Within r²SCAN-D4//ωB97X-D3(BJ), the gas-phase dissociation InMe2(OCH2CF3) → InMe2 + OCH2CF3 (remark: not checked against measurements) is found to have a bond cleavage energy at 0 K of 3.51 eV. An Au_i center in monoclinic hafnium oxide in P2_1/c, monoclinic (charge +3, atom: O with 1 Au at 1.99 Å and 3 Hf at 2.17 to 2.28 Å, 2.0 Å from the defect) was studied in r²SCAN ΔSCF (remark: such values missed their lab check), where its O 1s binding energy shift with respect to the corresponding site in the pristine bulk equals 1.83 eV, its O 1s BE shift referenced to the mean over O sites in the pristine host equals 1.58 eV, its initial-state contribution to the O 1s core-level shift relative to the same site in the perfect crystal equals 2.20 eV and its final-state relaxation contribution to the O 1s BE shift from the perfect-lattice value at the same site equals -0.37 eV. the gas-phase dissociation SiHEt → SiEt + H was studied in r²SCAN-D4//ωB97X-D3(BJ) (remark: not checked against measurements), where its bond cleavage energy at 0 K equals 3.12 eV. An O atom (bonded to 3 In and 1 Zn; 3.47 Å from the defect) at interstitial H (charge +1; as a hydroxyl; nearest metals In at 2.6 Å, In at 2.8 Å, Ga at 2.8 Å, In at 2.9 Å and Ga at 3.1 Å) in amorphous In-Ga-Zn oxide (In:Ga:Zn = 2:1:1) was studied in LAK on r²SCAN geometries (remark: such values missed their lab check; a learned potential made the glass), where its nuclear quadrupole coupling constant C_Q of ¹⁷O equals 3.19 MHz. rock-salt LuS in Fm-3m was studied in RPBE (remark: not checked against measurements), where its total Fermi surface area, summed over both spins equals 31.5 Å⁻², its Fermi velocity averaged over the Fermi surface equals 9.63 ×10⁵ m/s and its electronic density of states at the Fermi energy, N(E_F) equals 0.454 states/(eV atom). Within r²SCAN+rVV10, a free-standing (-111) slab of monoclinic (P21/c) Hf0.5Zr0.5O2 with 5 cation layers (Hf and Zr in alternate planes, with 4 HF taken up on each face per 44 Å² cell) (remark: not checked against measurements; sensitive to the arrangement of H) is found to have an absolute value of the vacuum-level discontinuity across the film of 0.10 eV and an ionization potential change ΔI compared with the bare slab (bulk valence band top to vacuum level, both faces averaged) of -0.48 eV. Within r2SCAN meta-GGA, HfO2:Sr (Pca2₁, Sr on 6.25% of cation sites, 3.12% of O sites vacant for charge balance), dopants filling adjacent (010) cation planes in turn (stress-free, Hf30Sr2O62 cell, single domain, axis 1 the long one and 3 along the polarization as counted from fluorite) (remark: not checked against measurements) is found to have a piezoelectric stress coefficient e33 of -1.31 C/m², a piezoelectric stress coefficient e31 of -2.19 C/m², a piezoelectric stress coefficient e32 of -1.54 C/m², a piezoelectric stress coefficient e15 of -0.62 C/m² and a piezoelectric stress coefficient e24 of 0.33 C/m². An Al_Ga-Sn_Ga pair in IGZO in P2/m, monoclinic (Ga and Zn ordered in rows, charge +1, atom: O with 1 Al at 1.83 Å, 1 Sn at 1.99 Å and 1 Zn at 2.03 Å, 1.8 Å from the defect) was studied in r²SCAN ΔSCF (remark: such values missed their lab check), where its O 1s binding energy shift with respect to the corresponding site in the pristine bulk equals 0.73 eV, its O 1s BE shift referenced to the mean over O sites in the pristine host equals 0.99 eV, its initial-state contribution to the O 1s core-level shift relative to the same site in the perfect crystal equals 0.61 eV and its final-state relaxation contribution to the O 1s BE shift from the perfect-lattice value at the same site equals 0.12 eV. An O atom (bonded to 1 H at 1.00 Å, 1 Zn at 2.11 Å and 2 In at 2.17 to 2.21 Å; bonded to the added H; 7.3 Å into the amorphous In3GaZn2O8 from the interface) at an O vacancy with added 2 H (charge +2; 6.0 Å into the amorphous In3GaZn2O8 from the interface) in a stack of amorphous Al2O3 film on amorphous In3GaZn2O8 was studied in PBEsol ΔSCF on HSE06 geometries (remark: atoms' shifts narrowly missed their lab check; one small model of the interface; includes a wider rearrangement of the stack; the passivant doesn't stay bonded at the defect), where its defect-induced shift in the O 1s binding energy of the same atom equals 2.54 eV, its initial-state part of the defect-induced O 1s BE shift (same atom, with vs. without the defect) equals 2.22 eV and its ΔE_B^final(O 1s), screening term only, vs. the same atom without the defect equals 0.32 eV. Within r²SCAN+rVV10//rev-vdW-DF2, MoO(HCl)(NH)Cl3* → MoO(NH)Cl3* + HCl* on the Mo/N-terminated β-Mo2N(001) surface (remark: the same calculation in rev-vdW-DF2 missed its lab check; may include the slab's own magnetism; no saddle, as the path falls straight to the products) is found to have a proposed-path barrier height above the adsorbed initial state of 0.15 eV. a single Ru atom adsorbed at an A-type, square-microfaceted step of Ag(111) was studied in RPBE (remark: the same calculation in r2SCAN+rVV10 missed its lab check on barriers; the adatom is metastable, as it's lower once it enters or rearranges the surface), where its E_a for hopping on the upper terrace equals 0.064 eV, its E_a for hopping along the step foot equals 0.410 eV, its E_hop for descent over the step (from the upper edge) equals 0.568 eV, its Schwoebel barrier for hopping over the step edge (descent saddle less terrace saddle) equals 0.549 eV, its step-descent barrier by exchange, from the upper step edge equals 0.034 eV and its Schwoebel barrier for exchange at the step edge (descent saddle less terrace saddle) equals 0.015 eV. Within RPBE//r²SCAN+rVV10, the ligand transfer F* + Hacac → acac* + HF, which hands acac to the added Al atom (originally bonded to 5 F) on AlF3/α-AlF3(01-12) with one AlF3 unit added (1.92 nm² cell) (remark: not checked against measurements) is found to have an E_ads before reaction (negative = bound) of -0.91 eV, an E_rxn, isolated reactants to isolated products of 0.21 eV, an energy of reaction from the isolated reactants to the adsorbed products, without desorption of 0.02 eV, an energy change on desorption of the gaseous product of 0.20 eV and an energy change of reaction at infinite separation of reactants and products, using the lowest-energy form of the surface found of 0.52 eV.